{"compound": "YInS3", "space_group": "Pnma", "method": "HSE06", "computed least direct gap [eV]": 2.01}
{"compound": "Ruddlesden-Popper Ca₄Ti₃O₁₀", "method": "HSE06", "computed least direct gap [eV]": 4.02}
{"compound": "hexagonal La₃ZnRhS₇", "space_group": "P6₃", "method": "HSE06", "computed least direct gap [eV]": 1.97}
{"compound": "monoclinic Mg₂Te₃O₈", "space_group": "C2/c", "method": "HSE06", "computed least direct gap [eV]": 4.89, "computed band gap with spin-orbit coupling [eV]": 4.76}